Computed values

[r2SCAN+rVV10] bare Cu(111), reaction CoCp(CO)2 → Co(C5H5)(CO)* + CO* (CoCp(CO)2 = dicarbonyl(cyclopentadienyl)cobalt) at a full inhibitor layer of acetic acid (bound by AcOH → C2H3O2* + ½ H2; 6.7 per nm²), less one molecule per cell,, 1.48 nm² cell (remark: not checked against measurements; the inhibitors move aside, over an unknown barrier): ETS − E(separated reactants) = 0.93 eV, activation barrier from the adsorbed state = 1.63 eV, ΔETS, inhibited minus uninhibited surface, each at its best site = 2.01 eV, ΔE, separated reactants → adsorbed products = 0.76 eV